Task: estimate the PBE+D3(BJ) result for Si(Ge)⁰ in ordered Ge₁.₅Si₁.₅N₄ (P-6) (relative to the pure elements, supercell of 28 atoms) (remark: doubtful: it includes the strain energy of another functional's geometry).
Answer: ΔE_f -2.76 eV